Computed values

AsH2(tBu) adsorbed on hydroxylated α-Al2O3(0001), with 15.3 bridging OH per nm², coverage 0.73 per nm², intact / r2SCAN+rVV10 / Bader charge on the adsorbate (net, positive for electron loss) 0.03 e / adsorption-induced change in vacuum level, ΔE_vac -0.10 eV
CH₃O(ads) on NiSi₂(111) with Si termination / rev-vdW-DF2 / Bader charge on the adsorbate (net) -0.80 e / adsorption-induced work function change at a coverage of one adsorbate per 1.15 nm² -0.18 eV / highest-frequency harmonic mode of the adsorbate 3023 cm-1
SiH adsorbed on Mo(321) / rev-vdW-DF2 (remark: some starts fell apart, so it may be short-lived) / Bader charge on the adsorbate (net) -0.51 e / adsorption-induced work function change at a coverage of one adsorbate per 1.11 nm² 0.04 eV / highest-frequency harmonic mode of the adsorbate 1311 cm-1
Hf(NEtMe)4 adsorbed on TiN(111), with a full layer of O in the places of the next N, coverage 0.68 per nm², intact / r2SCAN+rVV10 (remark: an idealized termination; a bond of the surface opens) / Bader charge on the adsorbate (net, positive for electron loss) 0.30 e / ΔWF on adsorption -2.13 eV
adsorbed O₃ on bare Co(0001), coverage 1.19 per nm², intact / r2SCAN+rVV10 (remark: at best metastable, as a reacted form is lower in r2SCAN+rVV10) / Bader charge on the adsorbate (net, positive for electron loss) -0.92 e / ΔWF on adsorption 0.42 eV / unsigned net spin moment of the adsorbate by Hirshfeld population analysis 0.57 μB
pyridine adsorbed on amorphous SiO2 with 4.1 OH per nm², coverage 0.69 per nm², intact / r2SCAN+rVV10 (remark: one small patch, and a learned potential made the glass; the surface is metastable, as it has a lower form) / Bader charge on the adsorbate (net, positive for electron loss) 0.10 e / adsorption-induced change in vacuum level, ΔE_vac -0.08 eV
H₂S on wurtzite ZnO(0001) hydroxylated with 5.6 bridging OH per square nanometre, coverage 0.92 per nm², intact / r2SCAN+rVV10 (remark: the slab has an unscreened polarization field; at best metastable, as a reacted form is lower in r2SCAN+rVV10; a bond of the surface opens) / Bader charge on the adsorbate (net, positive for electron loss) 0.09 e / adsorption-induced change in vacuum level, ΔE_vac 0.71 eV
O₂ on fluorinated r-SnO₂(110) with terminal and bridging F densities of 4.7 and 4.7 nm⁻², coverage 0.78 per nm², intact / r2SCAN+rVV10 (remark: the gap nearly closes, so it's sensitive to the cell and method) / Bader charge on the adsorbate (net, positive for electron loss) 0.03 e / adsorption-induced change in vacuum level, ΔE_vac -0.14 eV / unsigned net spin moment of the adsorbate by Hirshfeld population analysis 1.96 μB
SiH₃ on the Si-terminated tetragonal MoSi₂(112) surface at an initial O coverage of 12.1 atoms/nm², 1.24 nm² cell / rev-vdW-DF2 (remark: the surface itself rearranges; the layer has a lower arrangement that the search missed; may include a further rebuilding of the surface) / Bader charge on the adsorbate (net) -0.03 e / adsorption-induced work function shift Δφ -0.11 eV / highest-frequency harmonic mode of the adsorbate 2204 cm-1
aluminum adatom on the (101̄5) surface of ruthenium / rev-vdW-DF2 / Bader charge on the adsorbate (net) 1.12 e / adsorption-induced work function change at a coverage of one adsorbate per 1.35 nm² -0.05 eV / highest-frequency harmonic mode of the adsorbate 274 cm-1
HF on Cl- and NH-terminated β-Si₃N₄(0001) (6.0 and 6.0 per nm², respectively), coverage 0.67 per nm², intact / r2SCAN+rVV10 (remark: at best metastable, as a reacted form is lower in r2SCAN+rVV10) / Bader charge on the adsorbate (net, positive for electron loss) -0.03 e / adsorption-induced change in vacuum level, ΔE_vac 0.25 eV
WCl₅ adsorbed on silicon (100)-(2×1) terminated with one H per dimer atom, coverage 0.85 per nm², intact / r2SCAN+rVV10 / Bader charge on the adsorbate (net, positive for electron loss) -0.19 e / adsorption-induced change in vacuum level, ΔE_vac 0.64 eV / unsigned net spin moment of the adsorbate by Hirshfeld population analysis 0.99 μB